Simulation summary

At the vdW-DF level, ordered CdS0.8Se0.2 (R-3m) (remark: doubtful: it includes the strain energy of another functional's geometry) shows an energy of formation of -0.61 eV per atom.
According to r²SCAN+SOC, Os1 Ru1 Zr8 (P-1) (remark: doubtful: it includes the strain energy of another functional's geometry) has an energy of formation of -0.27 eV per atom.
According to rVV10, an isolated sheet of Hf2 Se2 Te4 Ti1 (C2/m) (1 layer thick) has an energy of formation of -0.77 eV per atom.
According to r²SCAN+rVV10, Hf1 S2 Sn1 Te2 (P2/m) (remark: doubtful: it includes the strain energy of another functional's geometry) has an energy of formation of -0.80 eV per atom.